DFT results

interstitial O2 molecule in a-InZnO with In:Zn = 1:2, charge -1, as a superoxide ion, with O bonded to In at 2.40 Å, and O bonded to Zn at 2.14 Å, In at 2.50 Å
functional: r2SCAN
remark: a learned potential made the glass
distance between the two bonded oxygen atoms: 1.333 Å
highest defect-mode frequency in the harmonic, fixed-host approximation: 1130 cm^-1
Bader charge averaged over those O atoms: -0.43 e

isolated Mo adatom on Co(0001) with 25% Sn in the top layer
functional: RPBE
remark: the adatom is metastable, as it's lower once it enters or rearranges the surface; the added element's arrangement is assumed
nearest-neighbor Co distance at the lowest-energy site: 2.32 Å
adatom height at the lowest-energy site, relative to the outermost atom of the clean surface: 0.86 Å
q_Bader at the most stable adsorption site: 0.26 e
absolute Hirshfeld spin moment of the adatom at its most stable site: 0.26 μB

bare Si(001)-2×1 surface, reaction SiH3CH3(g) → SiH2CH3* + H* (dissociative adsorption) at the two atoms of one dimer (bare Si and bare Si), 2.36 nm² supercell
functional: RPBE//r2SCAN+rVV10
remark: r2SCAN+rVV10 missed its lab check on barriers
activation barrier relative to the adsorbed state: 0.21 eV
relative energy of the transition state (zero = separated reactants): 0.28 eV
activation energy of the reverse reaction: 1.95 eV
energetic span of the reaction path (largest rise from any state to a later one): 0.28 eV

near-interface oxygen vacancy in a-SiO2/a-InGaZnO4, structural model 2, z = 6.6 Å into a-InGaZnO4 (z = 0 at interface 1), bonding neighbors: 3 Ga, 1 In
functional: HISS
remark: one site in one model; a metastable level in HSE06; the same calculation in HSE06 missed its lab check
+1/0 CTL referenced to the VBM of amorphous InGaZnO4: 2.46 eV

arsenic-doped Si3Ge (P-4m2) with [As_Ge] = 1.5×10²¹ cm⁻³ (12.5% of that sublattice), ordered alloy supercell, periodic charge-neutral doping, pristine r2SCAN lattice constants, SOC not included
functional: HSE06 on r2SCAN geometries
remark: this method missed its lab check
calculated Eg(charged) − Eg(neutral) for the undoped host with as many extra electrons in jellium: -0.058 eV

dried a-SiO2 substrate with strained Si exposed at the surface and free OH at 1.4 groups/nm², reaction O-H* + GeCl4 → O-GeCl3* + HCl, surface cell area 1.45 nm²
functional: ωB97M-V//r2SCAN+rVV10
remark: r2SCAN+rVV10 missed its lab check on barriers; one patch of a glass that a learned potential made; the slab has a lower form
activation energy from the adsorbed state: 1.27 eV
ΔETS (vs. separated reactants): 0.65 eV

aqueous cleavage of the Si-H bond of Si-H at a corner of a ten-atom cage cut from silicon and capped with H, as on a (111) face (a cluster model of silicon) by OH⁻, associative pathway, 3 additional explicit waters, etchant concentration 1 mol/L
functional: ωB97M-V/SMD//B3LYP-D4
remark: this method missed its lab check
ΔG‡(25 °C, largest rise from reactants or any earlier minimum): 98.5 kJ mol⁻¹
lg(k/s⁻¹) per bond from Eyring theory at 25 °C and c(etchant) = 1 mol/L: -4.5
log_10 of the per-bond second-order Eyring rate constant (M⁻¹ s⁻¹) at 25 °C in the dilute limit: -4.5

amorphous Ga2O3 (a-Ga2O3), Ga atom (bonded to 5 O at 1.84 to 2.07 Å), quenched sample no. 3, free of defects
functional: r2SCAN with semicore states
remark: such values missed their lab check; a learned potential made the glass
C_Q(⁷¹Ga): -21.8 MHz

metal-insulator-metal structure with Ru(0001) electrodes and an amorphous Al2O3 dielectric, O atom (bonded to 4 Al at 1.91 to 1.98 Å; 4.7 Å into the amorphous Al2O3 from the electrode's outer plane) in a stack
functional: PBEsol ΔSCF on r2SCAN geometries
remark: atoms' shifts narrowly missed their lab check; one small model of the interface; the stack has a lower, rebuilt form; the shift's zero is unsure by a few tenths of an eV
ΔEB(O 1s) relative to the a-Al2O3 average taken 3–5.5 Å from the metal electrode: 0.41 eV
O 1s binding energy shift due to initial-state effects, relative to the mean over O atoms in the amorphous Al2O3 lying 3 to 5.5 Å from the metal: 0.40 eV
final-state (relaxation) component of the O 1s chemical shift referenced to the mean peak position in amorphous Al2O3 at 3 to 5.5 Å from the metal: 0.01 eV

a-In-Ga-O (cation ratio In:Ga = 1:1), Ga atom (neighbours O at 1.83, 1.84, 1.86 and 1.88 Å; nearest metal In at 2.99 Å; 5.71 Å from the defect) at interstitial H (charge 0; as a hydroxyl; nearest metals Ga at 2.4 Å, Ga at 2.6 Å, In at 2.7 Å, In at 2.8 Å and Ga at 2.8 Å)
functional: LAK on r2SCAN geometries
remark: not checked against measurements; a learned potential made the glass; the isotropic part lacks core polarization; this form is never the stable one in HSE06
⁶⁹Ga isotropic hyperfine coupling constant: 45.2 MHz
⁶⁹Ga hyperfine tensor eigenvalue closest to zero: 42.6 MHz
intermediate-magnitude principal component of the gallium-69 hyperfine interaction: 42.9 MHz
largest-magnitude principal value of the ⁶⁹Ga hyperfine tensor: 50.3 MHz

amorphous InGaZnO4, O atom (bonded to 1 In, 1 Ga and 2 Zn; to 1 In, 2 Ga and 1 Zn without the defect; 3.52 Å from the defect) at an O vacancy holding two H (charge +2; as one H on metal and a hydroxyl; the missing O was bonded to 2 In and 1 Zn; nearest metals In at 2.0 Å, In at 2.3 Å, Zn at 2.7 Å, Ga at 3.4 Å and Ga at 3.6 Å)
functional: HSE06 on r2SCAN geometries
remark: such values missed their lab check; a learned potential made the glass; the structure isn't a minimum in HSE06
electric quadrupole coupling constant C_Q of the O-17 nucleus: -2.74 MHz

amorphous Si3N4 film surface with NH2 and NH site densities of 4.3 and 4.3 nm⁻², respectively, reaction [C4H10O3Si]H* + RuO4 → [C4H10O3Si]ORuO2(OH)* at a full inhibitor layer of butyltrihydroxysilane (bound by Si(nBu)(OH)3 + NH2* → SiC4H11O3* + NH3; 3.4 per nm²), surface cell area 1.16 nm²
functional: rev-vdW-DF2//r2SCAN+rVV10
remark: not checked against measurements; its edge-sharing tetrahedra may be unusually reactive; one patch of a glass that a learned potential made; the slab has a lower form
ΔETS (vs. separated reactants): 0.52 eV
activation energy from the adsorbed state: 0.84 eV
ΔE_rxn (separated reactants → adsorbed products): -0.97 eV

bare cubic TaN(100), distorted, surface Ta atom (bonded to 5 N, and to N of the adsorbate; 0.6 Å below the adsorbate-free surface's top heavy atom) beside reacted N2O (split into N2 (on Ta) and O (on Ta)), coverage 0.65 per nm²
functional: r2SCAN on r2SCAN+rVV10 geometries
remark: the thin slab distorts; the surface is metastable, as it has a lower form; other products may be lower
Ta Bader charge (ground state): 1.88 e
Bader charge on Ta in the core-hole state, including the charge of the hole: 1.42 e

bond scission of adsorbed SiH2 that gives SiH* and H* on molybdenum (111)
functional: rev-vdW-DF2
remark: this method missed its lab check
barrier height from the adsorbed reactant to the transition state: 0.11 eV

β-SiC, F_C, defects of charge +3 at 1 × 10²⁰ cm⁻³, no scattering by free electrons or holes
functional: HSE06 (partly with r2SCAN force constants) + T-matrix and Boltzmann transport
remark: the same calculation in r2SCAN missed its lab check on dopants that give free carriers; the defect's scattering is probably a little low; rough, as a distortion around the defect is nearly unstable
average inverse relaxation time for phonon-defect scattering at 2 THz: 1.3 ns⁻¹
average inverse relaxation time for phonon-defect scattering at 3 THz: 28 ns⁻¹
average inverse relaxation time for phonon-defect scattering at 4 THz: 270 ns⁻¹
average inverse relaxation time for phonon-defect scattering at 6 THz: 19 ns⁻¹
average inverse relaxation time for phonon-defect scattering at 8 THz: 100 ns⁻¹
average inverse relaxation time for phonon-defect scattering at 12 THz: 79 ns⁻¹

S at the Σ5 (310)[001] symmetric tilt grain boundary in fcc Ir, 1.07 solute atoms per nm²
functional: PBEsol
remark: the same calculation in r2SCAN missed its lab check
most negative segregation energy among the sites, from the most stable site in bulk Ir (negative = attractive): -2.04 eV

gaseous IrH, name: iridium monohydride
functional: ωB97X-D3(BJ)
zero-point energy correction: 0.143 eV
harmonic vibrational frequency: 2309 cm^-1

wurtzite-structure GaN with 8.33% of its cation sites occupied by La, stress-free, single Ga44La4N48 special quasirandom structure, collective polarization reversal through the hexagonal-BN-like intermediate
functional: r2SCAN
remark: not checked against measurements
ferroelectric switching barrier: 438.1 meV per formula unit
energy offset of the reversed-polarization state from the starting state, without dopant migration: 1.2 meV per formula unit
Ps along c (ΔP/2): 125.8 μC/cm2

O vacancy with 2 added H atoms near the amorphous Al2O3/bixbyite In2O3(001) interface, 5.2 Å deep in a-Al2O3, measured from interface 1
functional: r2SCAN
remark: one site in one model; the passivant doesn't stay bonded at the defect; this method missed its lab check
oxygen-hydrogen bond length, charge state +4: 0.962 Å
harmonic O-H stretch frequency at charge +4: 3803 cm^-1
anharmonically corrected O-H stretching frequency, q = +4: 3636 cm^-1
harmonic O-D stretch wavenumber at charge state +4: 2768 cm^-1
anharmonic O–D stretching-mode wavenumber (q = +4): 2679 cm^-1

HfO2/InAs(001) stack (In-terminated substrate), O atom (bonded to 4 Hf at 2.07 to 2.53 Å; 5.2 Å into the amorphous HfO2 from the interface) in a stack
functional: HSE06 ΔSCF
remark: atoms' shifts narrowly missed their lab check; one small model of the interface
O 1s chemical shift from the average binding energy in the bulk-like region of the amorphous HfO2: -0.43 eV

(Hf, C)-codoped rock-salt Al0.75Sc0.25N with 8.33% of the cations replaced by Hf and 8.33% of the anions by C, cell and ions relaxed to zero stress, single Al32Sc12Hf4C4N44 SQS cell
functional: HSE06 on r2SCAN+rVV10 geometries
remark: the same calculation in r2SCAN+rVV10 missed its lab check
energy relative to the wurtzite-type (B4) structure: 144.2 meV per formula unit

O vacancy in an W(110)-electrode stack of (010) m-HfO2 holding 5.6 more O per nm², site in the monoclinic-phase HfO2 film with 3 Hf bonds, 3.9 Å from the electrode's outermost plane at interface 1, 9.4×10¹³ cm⁻²
functional: r2SCAN
remark: one site in one model
change in the electrode's Bader electron count caused by the defect: 1.06
smallest Hf-Hf separation across the vacancy: 3.81 Å

clean (110) facet of W, reaction AlMe3 → AlMe2* + Me* (AlMe3 = trimethylaluminium) at a full inhibitor layer of acetic acid (bound by AcOH → C2H3O2* + ½ H2; 7.4 per nm²), 1.48 nm² supercell, gas pressure 10 Pa
functional: transition-state theory on optB88-vdW//r2SCAN+rVV10
remark: not checked against measurements; from a constrained structure, not a true saddle; with estimated vibrations
lg(k/s⁻¹) for the reaction starting from the adsorbed state, 250 °C: -45.9

interstitially incorporated Mo in amorphous Nb2O5, average of the lowest-energy sites of the cells
functional: PBEsol on r2SCAN geometries
remark: not checked against measurements; a learned potential made the glass
trap level Et − Ev (6+/5+): 1.85 eV
trap level Et − Ev (5+/2+): 2.24 eV
trap level Et − Ev (2+/1+): 2.27 eV
trap level Et − Ev (1+/0): 2.46 eV

Lu3Ni2Ge3 (Cmcm), r2SCAN-optimized geometry with lattice parameters a < b < c
functional: PBEsol + Boltzmann transport with a constant mean free path
remark: not checked against measurements
transverse orbital magnetoresistance Δρ/ρ at Bλ = 100 T nm (averaged over three axes): 1.2 %
transverse orbital magnetoresistance Δρ/ρ at Bλ = 1000 T nm (averaged over three axes): 33 %
orbital Δρ∥/ρ0 averaged over three axes at Bℓ = 100 T·nm: 0.38 %
orbital Δρ∥/ρ0 averaged over three axes at Bℓ = 1000 T·nm: 7.5 %

gas-phase reaction Cr(vtms)(CO)5 → Cr(CO)5 + SiMe3(vinyl), vtms: vinyltrimethylsilane
functional: ωB97M(2)//PBE0-D3(BJ)
remark: this method missed its lab check
reaction enthalpy for bond cleavage at 298 K: 143.7 kJ mol⁻¹

second intermediate in the aqueous cleavage of the Si-N bond of Si(NHSiH3)2(OH)-NHSiH3 (a cluster model of silicon nitride) by water (helped by ethylenediamine), 3 further explicit waters, etchant at 1 mol/L, associative path; at this point: adduct
functional: ωB97M-V/SMD//B3LYP-D4
Wiberg index of the scissile Si–N bond to the leaving group: 0.67
net atomic charge of the silicon centre from intrinsic atomic orbitals: 1.72 e
IAO partial charge of the leaving nitrogen atom: -1.15 e

hydrogen-terminated 4H-SiC(000-1) surface, neutral O atom on C's site, cell area 0.98 nm²
functional: r2SCAN+rVV10
remark: includes a rearrangement of the surface; its k-points omit Γ, so the gap may be too wide
highest occupied level of the slab (with O in the fifth atomic layer, relative to vacuum): -1.89 eV
lowest unoccupied level of the slab (with O in the fifth atomic layer, relative to vacuum): -0.95 eV

normal Zn-O bond near the interface of a-HfO2 on a-InGa3Zn2O8, 0.3 Å into the amorphous HfO2 from interface 1, total charge 0, reaction: Zn-O + H2 → Zn-H + H-O
functional: HSE06
remark: one path at one site in one model; the bonds that change differ from those named; an end point may not be fully relaxed; may include a change elsewhere in the stack; the end differs between HSE06 and r2SCAN; not checked against measurements
reverse reaction barrier: 0.47 eV
total-energy change from initial to final state: -0.41 eV

H-covered 4H-SiC(0001), neutral Sn atom on Si's site, 0.98 nm² cell
functional: r2SCAN+rVV10
average bond length between Sn in the outermost atomic layer and its host neighbors: 2.80 Å
⟨d(Sn–host)⟩ for Sn in atomic layer 3: 2.11 Å
mean length of the Sn atom's bonds to the host (in the fifth atomic layer): 2.09 Å

amorphous In-Ga-Zn-O (In:Ga:Zn = 2:1:2), O atom (bonded to 1 In, 1 Ga and 1 Zn; 3.13 Å from the defect) at an O vacancy (charge 0; the missing O was bonded to 1 In, 1 Ga and 2 Zn; nearest metals Zn at 1.6 Å, Ga at 1.8 Å, Zn at 1.8 Å, In at 2.9 Å and Zn at 3.4 Å)
functional: r2SCAN
remark: not checked against measurements; a learned potential made the glass; with the core hole its sign may differ
initial-state O 1s core-level binding energy shift relative to the O average in the defect-free film: -0.16 eV
initial-state O 1s core-level binding energy shift relative to the same atom in the defect-free structure: -0.07 eV

a-HfO2 (6.7 OH/nm²), reaction O-H* + Hf(MeCp)2Me(OMe) → O-Hf(MeCp)2(OMe)* + CH4 (Hf(MeCp)2Me(OMe) = methoxo(methyl)bis(methylcyclopentadienyl)hafnium) at a full inhibitor layer of aniline (bound by aniline + OH* → C6H6N* + H2O; 4.2 per nm²), 1.19 nm² supercell, gas pressure 10 Pa
functional: transition-state theory on ωB97M-V//r2SCAN+rVV10
remark: not checked against measurements; a surface atom is drawn up, over an unknown barrier; from a constrained structure, not a true saddle; one patch of a glass that a learned potential made; with estimated vibrations
lg(k/s⁻¹) for the reaction starting from the adsorbed state, 250 °C: -27.5